DFT results

[r²SCAN] NbAs [I41md], free-standing 2.95 nm thick (001) film, 20 atomic layers, unlike faces with the top one Nb-terminated, with 8.3 F atoms/nm² adsorbed in an ordered layer on the top face, 300 K, current along the less conductive in-plane <100> axis, by projection on atomic spheres: G_surf/G_total (ballistic, surface states having over 75% of their weight within 5 Å of the surface) = 40 %
[r²SCAN] Os2Al3 [I4/mmm, no. 139], free-standing (101) slab, 3.09 nm thick,, 51 atomic layers, both faces Al-terminated and cut 0.59 Å above the next Al layer, 300 K, current along [010], by projection on atomic spheres (remark: magnetic here, unlike the bulk, perhaps spuriously; functionals differ widely on its moments): G_surf/G_total (ballistic, surface states having over 75% of their weight within 5 Å of the surface) = 7 %